## amorphous In-Ga oxide (In:Ga = 1:5), O atom (bonded to 2 Ga; to 1 In and 2 Ga without the defect; 2.36 Å from the defect) at an O vacancy (charge +2; the missing O was bonded to 3 Ga; nearest metals Ga at 2.0 Å, Ga at 2.2 Å, Ga at 2.3 Å, Ga at 3.2 Å and Ga at 3.9 Å)
HSE06 on r²SCAN geometries results
remark: such values missed their lab check; a learned potential made the glass
¹⁷O QCC (C_Q): -6.12 MHz

## amorphous 2:1:1 indium-gallium-zinc oxide, O atom (bonded to 3 In and 1 Ga; 2.87 Å from the defect) at an O vacancy (charge +2; the missing O was bonded to 2 In and 1 Ga; nearest metals In at 2.2 Å, Ga at 2.9 Å, Zn at 3.2 Å, In at 3.4 Å and Ga at 3.8 Å)
DFT-r2SCAN results
remark: such values missed their lab check; a learned potential made the glass
¹⁷O QCC (C_Q): -3.53 MHz
η (EFG): 0.33

## amorphous InGaZnO4 of low density (5.24 g/cm³), O atom (bonded to 2 In and 1 Zn at 1.92 to 2.05 Å), defect-free, quenched sample 1
LAK on r²SCAN geometries results
remark: such values missed their lab check; a learned potential made the glass; the sign means little, as η is near 1
¹⁷O QCC (C_Q): -4.85 MHz

## amorphous 3:1:1 indium-gallium-zinc oxide, O atom (bonded to 3 In; to 4 In without the defect; 3.44 Å from the defect) at interstitial H (charge +1; as a hydroxyl; nearest metals Ga at 2.5 Å, Zn at 2.6 Å, In at 2.7 Å, In at 2.9 Å and In at 3.1 Å)
HSE06 on r²SCAN geometries results
remark: such values missed their lab check; a learned potential made the glass
¹⁷O QCC (C_Q): 3.34 MHz